First-principles data

## MgCd4S2Se3 (Imm2, no. 44), +3% biaxial strain in the (001) plane, other dimensions held
TM results
calculated band gap: 1.1 eV

## KTaO3 (Pm-3m), +1.2% shear strain between [001] and [110]
HSEsol results
calculated band gap: 3.5 eV
expt.: KTaO3 (Pm-3m): band gap 3.5 eV (n-type)